Rb<sub>2</sub>CaEuP<sub>2</sub> in P-4m2, #115
functional: r2SCAN+rVV10
electron band mass: 0.46 m_e

BaEuCu2Te2F2 in P4mm
functional: r2SCAN
electron band mass: 0.37 m_e

Rb2OSeCl4 in Cmcm
functional: r2SCAN+rVV10
electron band mass: 1.60 m_e

C2H6BF4N5 in P-1
functional: r2SCAN+rVV10
electron band mass: 4.50 m_e

Cs2RbK(TeO3)2 in P-3m1
functional: r2SCAN
electron band mass: 1.50 m_e

CaGdCuTeSe<sub>2</sub> in Cmcm, #63
functional: r2SCAN+rVV10
electron band mass: 0.74 m_e

C<sub>10</sub>H<sub>8</sub>N<sub>6</sub> in P2<sub>1</sub>, #4
functional: r2SCAN+rVV10
electron band mass: 2.40 m_e

YCo<sub>4</sub>Au<sub>3</sub>O<sub>12</sub> in Im-3, #204
functional: r2SCAN+U
electron band mass: 1.80 m_e

Ca<sub>3</sub>Ge<sub>2</sub>As<sub>4</sub> in P2<sub>1</sub>/c, #14
functional: r2SCAN
electron band mass: 0.60 m_e

Na3AmF8 in I4/mmm
functional: r2SCAN
electron band mass: 9.20 m_e

Na<sub>2</sub>AgNbS<sub>4</sub> in I-42m, #121
functional: r2SCAN
electron band mass: 1.80 m_e

MnSe in P4/nmm
functional: r2SCAN+rVV10
electron band mass: 1.20 m_e

SrPbGeS<sub>4</sub> in P2<sub>1</sub>/m, #11
functional: r2SCAN+rVV10
electron band mass: 0.61 m_e

Ba<sub>2</sub>Pa(SH)S<sub>4</sub> in Cmc2<sub>1</sub>, #36
functional: r2SCAN+rVV10
electron band mass: 10.00 m_e

K3LiSiO4 in P21/c
functional: r2SCAN
electron band mass: 0.51 m_e

RbIrS<sub>2</sub> in R-3m, #166
functional: r2SCAN
electron band mass: 0.42 m_e

TlGdS<sub>2</sub> in P6<sub>3</sub>/mmc, #194
functional: r2SCAN+rVV10
electron band mass: 0.63 m_e

C<sub>20</sub>H<sub>22</sub>F<sub>4</sub>O<sub>6</sub>S<sub>2</sub> in C2, #5
functional: r2SCAN+rVV10
electron band mass: 4.60 m_e

C<sub>18</sub>H<sub>24</sub>N<sub>2</sub>O<sub>10</sub>S<sub>2</sub> in P-1, #2
functional: r2SCAN+rVV10
electron band mass: 4.50 m_e

RbAgHfF<sub>6</sub> in P-31c, #163
functional: r2SCAN
electron band mass: 0.70 m_e

Ti<sub>4</sub>Ge(PO<sub>4</sub>)<sub>6</sub> in R3, #146
functional: r2SCAN+U
electron band mass: 34.00 m_e

NpOCl2 in Immm
functional: r2SCAN+rVV10
electron band mass: 12.00 m_e

Ba4AlSbO8 in Cmmm
functional: r2SCAN
electron band mass: 0.50 m_e

KAs2F7 in P21/c
functional: r2SCAN+rVV10
electron band mass: 3.10 m_e

HgIn<sub>2</sub>Te<sub>2</sub>Se<sub>2</sub> in P1, #1
functional: r2SCAN+rVV10
electron band mass: 0.12 m_e

beta-magnesium molybdate
functional: r2SCAN
electron band mass: 4.70 m_e

Cs<sub>3</sub>Ca<sub>2</sub>CdCl<sub>9</sub> in P-3m1, #164
functional: r2SCAN+rVV10
electron band mass: 0.76 m_e

KZn(CO3)F in P-6c2
functional: r2SCAN
electron band mass: 0.60 m_e

Mg<sub>2</sub>B<sub>24</sub>C in P-4n2, #118
functional: r2SCAN
electron band mass: 0.43 m_e

BaSn(BO3)2 in R-3
functional: r2SCAN
electron band mass: 0.69 m_e

C<sub>14</sub>H<sub>18</sub>Br<sub>2</sub>N<sub>2</sub>S<sub>2</sub> in P-1, #2
functional: r2SCAN+rVV10
electron band mass: 2.00 m_e

LaFeTeO<sub>6</sub> in P-31c, #163
functional: r2SCAN+U
electron band mass: 11.00 m_e